Simulation summary

Task: estimate the PBEsol0 result for BiAsFeAlO6 in R3 (remark: doubtful: it includes the strain energy of another functional's geometry).
Answer: mixing energy relative to Bi2FeAlO6 and As2FeAlO6 in the R3 structure 31.62 meV atom⁻¹